Calculated properties

binary-encounter-Bethe (BEB) theory on Hartree-Fock orbitals with an ωB97M-V threshold predicts that gaseous CuH(dmap) (name: (1-dimethylamino-2-propoxo)hydridocopper) (remark: not checked against measurements) has a Maxwellian-averaged ionization rate coefficient at an electron temperature of 2 eV of 4.3e-16 m³/s. binary-encounter-Bethe (BEB) theory on Hartree-Fock orbitals with an ωB97M-V threshold predicts that gaseous CuCl(NMe3) (name: chloro(trimethylamine)copper) (remark: not checked against measurements; its ionization threshold is unsure) has a Maxwellian-averaged ionization rate coefficient at an electron temperature of 2 eV of 4.1e-16 m³/s, a Maxwellian-averaged ionization rate coefficient at an electron temperature of 3 eV of 3e-15 m³/s, a Maxwellian-averaged ionization rate coefficient at an electron temperature of 5 eV of 1.9e-14 m³/s and a Maxwellian-averaged ionization rate coefficient at an electron temperature of 10 eV of 9.9e-14 m³/s. binary-encounter-Bethe (BEB) theory on Hartree-Fock orbitals with an ωB97M-V threshold predicts that gaseous RuOBr3 (name: tribromooxoruthenium) (remark: not checked against measurements) has a Maxwellian-averaged ionization rate coefficient at an electron temperature of 2 eV of 3.5e-16 m³/s. binary-encounter-Bethe (BEB) theory on G0W0 levels//ωB97X-D3(BJ) gives gaseous GaBr2 (name: gallium dibromide) (remark: not checked against measurements) a Maxwellian-averaged ionization rate coefficient at an electron temperature of 2 eV of 4.6e-16 m³/s, a Maxwellian-averaged ionization rate coefficient at an electron temperature of 3 eV of 3.6e-15 m³/s, a Maxwellian-averaged ionization rate coefficient at an electron temperature of 5 eV of 2.1e-14 m³/s and a Maxwellian-averaged ionization rate coefficient at an electron temperature of 10 eV of 9.7e-14 m³/s. binary-encounter-Bethe (BEB) theory on G0W0 levels//ωB97X-D3(BJ) gives gaseous CoO2 (name: cobalt dioxide) (remark: not checked against measurements; a ground state's spin is unsure; spin-contaminated) a Maxwellian-averaged ionization rate coefficient at an electron temperature of 2 eV of 8.3e-17 m³/s, a Maxwellian-averaged ionization rate coefficient at an electron temperature of 3 eV of 8.5e-16 m³/s, a Maxwellian-averaged ionization rate coefficient at an electron temperature of 5 eV of 6.5e-15 m³/s and a Maxwellian-averaged ionization rate coefficient at an electron temperature of 10 eV of 3.7e-14 m³/s. binary-encounter-Bethe (BEB) theory on G0W0 levels//ωB97X-D3(BJ) gives gaseous phenol (remark: not checked against measurements) a Maxwellian-averaged ionization rate coefficient at an electron temperature of 2 eV of 5.3e-16 m³/s, a Maxwellian-averaged ionization rate coefficient at an electron temperature of 3 eV of 3.7e-15 m³/s, a Maxwellian-averaged ionization rate coefficient at an electron temperature of 5 eV of 2.2e-14 m³/s and a Maxwellian-averaged ionization rate coefficient at an electron temperature of 10 eV of 1.1e-13 m³/s. binary-encounter-Bethe (BEB) theory on G0W0 levels//ωB97X-D3(BJ) gives gaseous Sb(NMe2)2 (name: bis(dimethylamido)antimony) (remark: not checked against measurements) a Maxwellian-averaged ionization rate coefficient at an electron temperature of 2 eV of 1.6e-15 m³/s, a Maxwellian-averaged ionization rate coefficient at an electron temperature of 3 eV of 8.3e-15 m³/s, a Maxwellian-averaged ionization rate coefficient at an electron temperature of 5 eV of 4.1e-14 m³/s and a Maxwellian-averaged ionization rate coefficient at an electron temperature of 10 eV of 1.8e-13 m³/s. binary-encounter-Bethe (BEB) theory on Hartree-Fock orbitals with an ωB97M-V threshold gives gaseous Cr(C2H4)(CO)5 (name: pentacarbonyl(ethylene)chromium) (remark: not checked against measurements; its ionization threshold is unsure) a Maxwellian-averaged ionization rate coefficient at an electron temperature of 2 eV of 5.3e-16 m³/s, a Maxwellian-averaged ionization rate coefficient at an electron temperature of 3 eV of 3.4e-15 m³/s, a Maxwellian-averaged ionization rate coefficient at an electron temperature of 5 eV of 2e-14 m³/s and a Maxwellian-averaged ionization rate coefficient at an electron temperature of 10 eV of 1.1e-13 m³/s.